Calculated properties

- Ti2Pd3Au (P4mm): DFT (r2SCAN) field gradient Vzz (Au) -18.9 ×10²¹ V/m², field gradient's asymmetry (Au) 0.00, quadrupole coupling size (Au) 250 MHz, highest NQR line (Au) 125 MHz
- Ca2Ni4Ga3Si (P-4m2): DFT (r2SCAN) elastic constant (C66) 29.7 GPa
- Mg3In13 (P4/mmm): DFT (r2SCAN) energy above hull 20 meV/atom
- Ti3VAl2N2 (P3m1): DFT (r2SCAN) energy above hull 46 meV/atom
- Au2GeBr6 (C2/c): r2SCAN+rVV10 field gradient Vzz (Au) -26.5 ×10²¹ V/m², field gradient's asymmetry (Au) 0.12, quadrupole coupling size (Au) 351 MHz, highest NQR line (Au) 176 MHz
- Cu2CdGeSe2S2 (Fmm2): DFT (r2SCAN) rms displacement at 298 K (S, a) 0.098 Å, rms displacement at 298 K (S, b) 0.102 Å, rms displacement at 298 K (S, c) 0.101 Å
- Sr2LaIrO6 (C2/m), 193Ir Mössbauer effect: DFT (r2SCAN) quadrupole splitting (Ir) 4.06 mm/s, field gradient Vzz (Ir) 26.3 ×10²¹ V/m², field gradient's asymmetry (Ir) 0.01
- Ca2AuP (Amm2): DFT (r2SCAN) field gradient Vzz (Au) 45.7 ×10²¹ V/m², field gradient's asymmetry (Au) 0.22, quadrupole coupling size (Au) 604 MHz, highest NQR line (Au) 305 MHz
- InGaP2(001)–Nb interface: DFT (r2SCAN) interface energy -0.45 J/m²
- Ni4Pt5 (I4/mmm): DFT (r2SCAN) field gradient Vzz (Ni) 0.68 ×10²¹ V/m², quadrupole coupling size (Ni) 2.66 MHz, highest NQR line (Ni) 1.53 MHz
- tetragonal PbTiO3, V_O, Wyckoff position 1b at (0.5, 0.5, 0.84): DD-RSH-CAM (remark: further charges may be stable) transition level below conduction band (+2/+1) 1.48 eV, transition level below conduction band (+1/0) 0.72 eV
- Co6RhIr (P-6m2), 193Ir Mössbauer effect: DFT (r2SCAN) quadrupole splitting (Ir) 0.06 mm/s, field gradient Vzz (Ir) 0.38 ×10²¹ V/m², field gradient's asymmetry (Ir) 0.00
- Rh9IrZn2 (P4/mmm): DFT (r2SCAN) field gradient Vzz (Ir) -1.51 ×10²¹ V/m², field gradient's asymmetry (Ir) 0.00, quadrupole coupling size (Ir) 29.9 MHz, highest NQR line (Ir) 14.9 MHz
- Ag2BeSiTe4 (I-4): r2SCAN+rVV10 and r2SCAN hole polaron mass 0.34 m_e
- beta-B2O3 (Cmc21), holes: HSE06 with spin–orbit coupling highest power factor over relaxation time (300 K) 26 ×10¹⁰ W/(m K² s), highest power factor over relaxation time (600 K) 48 ×10¹⁰ W/(m K² s), highest power factor over relaxation time (900 K) 56 ×10¹⁰ W/(m K² s)
- AgIrS2 (P6_3/mmc): DFT (r2SCAN) field gradient Vzz (Ir) 13.7 ×10²¹ V/m², field gradient's asymmetry (Ir) 0.00, quadrupole coupling size (Ir) 270 MHz, highest NQR line (Ir) 135 MHz
- Li4InAsO6 (C2), Mg_In, under the most favorable growth conditions for the defect: r2SCAN with HSE06 band edges (remark: further charges may be stable) formation energy with Fermi level in mid gap -0.38 eV
- IrSb3S6 (P2_1/m), 193Ir Mössbauer effect: r2SCAN+rVV10 quadrupole splitting (Ir) -2.11 mm/s, field gradient Vzz (Ir) -12.4 ×10²¹ V/m², field gradient's asymmetry (Ir) 0.81
- ThIBr (P2_1/m): r2SCAN+rVV10 net magnetic moment 0.0 μB per atom
- Fe2Ni8Pd (C2/m): r2SCAN with spin–orbit coupling orbital moments (spins along b, Fe) 0.054 μB, orbital moments (spins along b, Pd) 0.025 μB, orbital moments (spins along [−0.52 0 1], Fe) 0.055 μB, orbital moments (spins along [−0.52 0 1], Pd) 0.022 μB
- KVO2(SeO4)·3H2O (P21): DFT (r2SCAN) rms displacement at 298 K (O, a) 0.126 Å, rms displacement at 298 K (O, b) 0.142 Å, rms displacement at 298 K (O, c) 0.147 Å
- CuAlSnSe4 (I-4): GW (G0W0@r2SCAN) calculated band gap 1.7 eV [measured: CuAlSnSe4 (tetragonal): band gap 1.9 eV]
- Ba2Pt4AgSn3 (P-4m2): DFT (r2SCAN) field gradient's asymmetry (Ba) 0.17
- TiGeO4 (Cmmm), F_O, 4h position, fractional coordinates 0.2, 0, 0.5, optimal growth conditions for forming this defect: r2SCAN with HSE06 band edges (remark: further charges may be stable) formation energy with Fermi level at valence band top (charge 0) 0.30 eV
- AgZn2MnSe4 (I-42m): DFT (r2SCAN) rms displacement at 298 K (Se, c) 0.122 Å, rms displacement at 298 K (Se, perpendicular to c) 0.129 Å
- quartz (SiO2) (P3_221), F_O–N_O: DFT (r2SCAN) (remark: F_O–N_O(0) is lower with its parts further apart) transition level above valence band (0/-2) 5.41 eV
- CaCrO3 (C2/c): DFT (r2SCAN) Neel temperature 181 K, mean field temperature 231 K, Curie Weiss temperature -156 K, magnon bandwidth 75 meV, fastest magnon speed 27 km/s, slowest magnon speed 20 km/s [measured: CaCrO3 (orthorhombic perovskite, Pnma): Néel temperature 90 K (approximate)]
- Ti2IrB2 (P4/mbm), 193Ir Mössbauer effect: DFT (r2SCAN) quadrupole splitting (Ir) 3.30 mm/s, field gradient Vzz (Ir) 21.4 ×10²¹ V/m², field gradient's asymmetry (Ir) 0.00
- PdAuSn4 (P2_1/c): DFT (r2SCAN) field gradient Vzz (Au) 17.9 ×10²¹ V/m², field gradient's asymmetry (Au) 0.50
- SrLa2MgCo (P4/mmm): DFT (r2SCAN) electrons outside the atoms per formula unit 0.09
- Tl2CrSnBr6 (P-1): r2SCAN+U+rVV10 mean electron effective mass 3.30 electron masses
- Ti2Ni2GaSb (I-42d), N on Sb's site: hybrid DFT (HSE06) transition level above valence band (0/-1) 0.30 eV, transition level below conduction band (0/-1) 0.41 eV